First-principles data

tetragonal SmNiRuGe<sub>2</sub> (space group I-4m2), at 3 GPa
functional: DFT-PBEsol
magnetic moment per atom: 1.16 μB per atom

tetragonal FeAg<sub>9</sub>Zn<sub>2</sub> (space group P4/mmm), on the lattice of FePd9Zn2
functional: DFT-r2SCAN
magnetic moment per atom: 0.26 μB per atom